{"compound": "bare GaAs(110)", "system": "etch step HF(g) → F (on 1 Ga) + H (on 1 As) (HF splitting its H-F bond, starting over Ga and As), 1.35 nm² cell", "method": "r²SCAN+rVV10", "fluorine–hydrogen separation in the transition state for the bond that breaks [Å]": 1.33, "lower bound on the imaginary frequency of the transition state [cm⁻¹]": 805}